Simulation summary

| Compound | System | Functional | Remark | Result |
|---|---|---|---|---|
| zinc blende Si₀.₅Ge₀.₅ | pair made of B on the Ge site and a Si vacancy, ordered alloy, total magnetic moment 2 μB for q = -1 and 1 μB for q = -2 | DD-r2SCAN | the spin is unsure; the pair isn't bound at some charges; the carrier changes its orbital on the way; from an extrapolated curve; such barriers missed their lab check, and real ones can be far lower | classical barrier to electron trapping by the defect in charge state -1, from configuration-coordinate curves 0.01 eV; classical barrier for hole capture at charge state -2 (configuration-coordinate diagram) 0.85 eV |
| amorphous In-Zn oxide (In:Zn = 5:1) | O atom (of those within 4 Å) whose 1s level changes most at an O vacancy (charge +2) | HSE06 ΔSCF on r2SCAN geometries | not checked against measurements; a learned potential made the glass; without the cell's charged background, about 0.2 eV higher per unit of positive charge; some sites aren't minima in HSE06; some sites include a lasting rearrangement of the glass | mean O 1s core-level binding-energy shift over 8 sites (relative to the O mean in the defect-free film) 0.41 eV; O 1s binding energy minus its mean over O atoms in the defect-free film, lowest of 8 sites -0.21 eV; highest O 1s core-level shift among 8 sites, relative to the mean O 1s binding energy of the defect-free film 0.84 eV |
| bare (110) face of RuAl | C atom (bonded to 3 H and Si; one of 3 alike) of intact adsorbed SiMe3(NMe2), at a coverage of 1.00/nm² | r2SCAN+rVV10 | - | d_C-H 1.09 Å; d_C-Si 1.88 Å; height h above the top non-H atom of the adsorbate-free slab 5.3 Å |
| O-covered Mo(110) (0.50 ML, threefold sites, 2×1) | surface Mo atom (bonded to O and 10 Mo, and to 2 O of the adsorbate; 1.1 Å below the adsorbate-free surface's top heavy atom) beside reacted RuO4 (split into O3Ru (on Mo) and O (on Mo)), at a coverage of 0.89/nm² | RPBE ΔSCF on r2SCAN+rVV10 geometries | its lab check passed, but had no case like this; other products may be lower | BE(Mo 3d5/2) relative to the Fermi edge with single-line experimental calibration 228.38 eV; molybdenum 3d5/2 core-electron binding energy shift (ΔCEBE) from the same level in the substrate 0.48 eV |
| isolated Te⁰–W⁰ atom pair | lowest electronic state found, unrestricted calculation | scalar-relativistic CCSD(T) | less sure, as one determinant describes the pair poorly; unlike r2SCAN's | difference between the numbers of majority- and minority-spin electrons at 2 Å 2; difference between the numbers of majority- and minority-spin electrons at 2.2 Å 2 |
| the product complex of the gas-phase ligand exchange SiH(N(CH3)2)3 + Al(CH3)3 → Si(CH3)(N(CH3)2)3 + AlH(CH3)2 | singlet | ωB97X-D3(BJ) | - | d(Al–H) for the bond formed by the reaction 1.61 Å; Mayer bond order (MBO) of the Al–H bond created during the reaction 0.89 |
| Mg and Hf co-doped wurtzite GaN (4.17% and 4.17% of cation sites, respectively) | σ = 0, single SQS configuration, Ga₄₄Mg₂Hf₂N₄₈ | DFT-LDA | the same calculation in r2SCAN+rVV10 missed its lab check | ε∞,⊥ 5.72; electronic dielectric constant along [0001] 5.91 |
| amorphous Si3N4 with 4.3 NH2 and 4.3 NH per nm² | reaction Mo(CO)6 → Mo(CO)5* + CO, 1.16 nm² cell, gas at 10 Pa | transition-state theory on optB88-vdW//r2SCAN+rVV10 | r2SCAN+rVV10 missed its lab check on sticking probabilities; its edge-sharing tetrahedra may be unusually reactive; one patch of a glass that a learned potential made; the slab has a lower form | Arrhenius activation energy for reaction from the adsorbed state (250 °C) 1.04 eV; log10 k_fwd (k_fwd in s⁻¹, adsorbed reactant) at 250 °C 2.6; log10(k_−1/s⁻¹) for the reverse step at 250 °C 3.0; log10 of the reaction probability at 250 °C -9.2 |